| compound | space group | method | result |
|---|---|---|---|
| orthorhombic Mn2Ni3Ir3 | Pmmm, No. 47 | r2SCAN meta-GGA | imaginary part of the interband dielectric function at 3 eV 22; imaginary part of the interband dielectric function at 5 eV 5.9 |
| rhombohedral Ti3ON | R3c, No. 161 | r2SCAN meta-GGA | bulk modulus 229 GPa |
| tetragonal Zr8Sn | I4/mmm, No. 139 | r2SCAN meta-GGA | dNN(Zr–Sn) 3.14 Å; minimum Zr–Zr interatomic distance 3.15 Å |
| NpO2Br | P21/m | r2SCAN+rVV10 | dNN(Np–O) 2.02 Å; dNN(Np–Br) 2.93 Å |
| monoclinic Au2O2(SO4) | Pc, No. 7 | HSE06 hybrid DFT | calculated energy band gap 2.63 eV |
| tetragonal Sc5Ga2Ge | I4/mcm, No. 140 | r2SCAN meta-GGA | average Bader charge of Sc 1.34 e; average Bader charge of Ga -2.03 e; average Bader charge of Ge -2.41 e |
| monoclinic Tl4PoSe4 | C2/m, No. 12 | r2SCAN+rVV10 shifted to the HSE06 gap | calculated E_onset − Eg 0.88 eV; threshold energy for direct absorption of 10 per micrometer 1.64 eV; optical absorption coefficient for vertical transitions at a wavelength of 589 nm 30 per μm; ideal solar cell efficiency for a 0.5 μm thick absorber with direct absorption only 4.3 % |
| monoclinic Rb2LiVCl6 | C2/m, No. 12 | r2SCAN+U+rVV10 | hull distance 0.0 meV atom⁻¹; calculated density 2.97 g/cc |
| rhombohedral Ra2AcRuO6 | R-3, No. 148 | r2SCAN shifted to the HSE06 gap | refractive index n (λ → ∞) 2.22; electronic dielectric constant 4.92; 589 nm refractive index 2.33; birefringence in the long-wavelength limit 0.021; Δn(589 nm) 0.037; threshold energy for direct absorption of 1 per micrometer 3.01 eV |
| cubic CrMnRuSb | F-43m, No. 216 | r2SCAN meta-GGA | ħω_p (intraband, unscreened) 2.60 eV; lowest volume plasmon energy Ep 20.01 eV; αs (opaque sample) 53 %; luminous transmittance of a 10 nm thick film 22 %; ⟨ε2^inter⟩ (800–2500 nm) 17 |
| orthorhombic Bi3RhO7 | C2221, No. 20 | r2SCAN meta-GGA | D(EF) 0.46 per eV per atom |
| NbCo2B4 | Immm | r2SCAN meta-GGA | L* (CIELAB colour) 78; color coordinate a* 0.00; b* value 4; colour coordinate C* (CIELAB) 4 |